{"formula": "a-SiO2 (4.1 OH/nm²)", "case": "etch step (*O)Si(OH)3 + HF(g) → *OH + SiF(OH)3(g) (HF breaking the last Si-O back bond; once the site has reacted with 2 H2O), initial coordination shell of the reacting Si: 4 O at 1.61, 1.61, 1.63 and 1.65 Å, scissile bond 1.63 Å, supercell area 1.45 nm²", "xc": "HSE06-D3(BJ)//r²SCAN+rVV10", "remark": "one patch of a glass that a learned potential made; one site of one small amorphous model; the surface is metastable, as it has a lower form", "theoretical band gap of the thin slab before the reaction step, including surface states [eV]": 7.34, "highest occupied level of the slab relative to the vacuum level before reaction [eV]": -8.98, "energy of the lowest unoccupied state of the initial slab, referenced to vacuum [eV]": -1.64, "theoretical electronic band gap of the thin slab model at the end of the step, including surface states, with any evolved gas removed [eV]": 7.53, "vacuum-referenced energy of the slab's highest occupied state after reaction and desorption of any volatile product [eV]": -8.93, "lowest unoccupied energy level of the slab relative to vacuum after the reaction step and removal of any gaseous product [eV]": -1.40}
{"formula": "Si(100)-(2×1), with one Cl on each dimer atom", "case": "etch step (*Si)2(*SiCl)Si• + CH3F(g) → (*Si)2(*SiCl)SiF + CH3(g) (the dangling bond taking F from CH3F), 1.18 nm² cell", "xc": "HSE06-D3(BJ)//r²SCAN+rVV10", "remark": "its k-points omit Γ, so the gap may be too wide", "theoretical band gap of the thin slab before the reaction step, including surface states [eV]": 1.48, "highest occupied level of the slab relative to the vacuum level before reaction [eV]": -6.32, "energy of the lowest unoccupied state of the initial slab, referenced to vacuum [eV]": -4.84, "theoretical electronic band gap of the thin slab model at the end of the step, including surface states, with any evolved gas removed [eV]": 1.95, "vacuum-referenced energy of the slab's highest occupied state after reaction and desorption of any volatile product [eV]": -6.61, "lowest unoccupied energy level of the slab relative to vacuum after the reaction step and removal of any gaseous product [eV]": -4.66}
{"formula": "NH2/NH-terminated β-Si3N4(0001) (6.0 NH2/nm², 6.0 NH/nm²)", "case": "etch step (*N)ZrF3 + H2O(g) → *NH + ZrF3(OH)(g) (H2O breaking the last Zr-N back bond; once the site has reacted with 2 HF; Zr in place of the reacting Si atom; the site also has a dative bond to *NH2), 1.50 nm² surface cell", "xc": "HSE06-D3(BJ)//r²SCAN+rVV10", "theoretical band gap of the thin slab before the reaction step, including surface states [eV]": 4.68, "highest occupied level of the slab relative to the vacuum level before reaction [eV]": -5.69, "energy of the lowest unoccupied state of the initial slab, referenced to vacuum [eV]": -1.01, "theoretical electronic band gap of the thin slab model at the end of the step, including surface states, with any evolved gas removed [eV]": 4.17, "vacuum-referenced energy of the slab's highest occupied state after reaction and desorption of any volatile product [eV]": -4.89, "lowest unoccupied energy level of the slab relative to vacuum after the reaction step and removal of any gaseous product [eV]": -0.73}